DFT results

With r2SCAN, we obtain for LiTa2NSe2 (space group No. 166) an atomic volume of 14.8 Å^3/atom.
Calculations on the rubidium sodium lead selenide RbNaPb2Se3 (space group No. 2) with PBEsol yield an atomic volume of 30.7 Å^3/atom.